crystal	symmetry	system	functional	result
Hg3Zn2SeTe4	Imm2	(010) slab, 8.9 Å thick layer	HISS	calculated band gap 1.73 eV
V4Pd5	I4/mmm	(001) surface, 7.4 Å film	MACE-MPA-0 (machine-learned potential)	surface energy 1.70 J/m²
V3C2	Cmcm	Ti_V center (4-fold site), on 1 of 18 sublattice sites	DFT (r2SCAN)	average DOS within approximately ±0.4 eV of the Fermi level 0.462 states/eV per atom
Rh2NiGa3	P4/mmm	-	DFT (r2SCAN)	length of lattice vector a 3.006 Å; c-axis length 8.643 Å